Simulation summary

formula & symmetry & theory & bulk modulus [GPa] \\
\hline
TaNbWMo & P4mm, #99 & PBEsol & 248 \\